First-principles data

When the band of the Si-O stretch of OH bonded to Si (mixed with the motion of the slab's own bonds; bend of OH bonded to Si; the higher in wavenumber of 2 such; one mode per cell) at the reacting site after the step O-H* + O-Si(nPr)Cl2* → (O)2Si(nPr)Cl* + HCl (earlier: Si(nPr)Cl3 binds at O-H and loses Cl as HCl) on amorphous SiO2 surface carrying 4.1 × 10¹⁴ OH/cm² (1.5 nm² cell) is calculated with r2SCAN+rVV10 (remark: such values missed their lab check in r2SCAN+rVV10; one small patch, and a learned potential made the glass; the product may have lower forms), the harmonic wavenumber is 1033 cm-1.